Simulation summary

With a mean-field microkinetic model on rev-vdW-DF2 (worse than guessing on published processes), we obtain for thermal ALD of Rh on Rh(111) from Rh(acac)(cod), then O3, then H2 (doses: 10 Pa for 2 s then 100 Pa for 10 s then 100 Pa for 10 s, with 5 s purges, acac: acetylacetonate, cod: 1,5-cyclooctadiene) (remark: this model missed its lab check; the model has no sink for the precursor's carbon, so any that stays limits growth; no growth of Rh; that may be false, as this functional puts deposition too far uphill) a net number of Rh atoms deposited per unit area per cycle at 100 °C of 0.00 atoms/nm².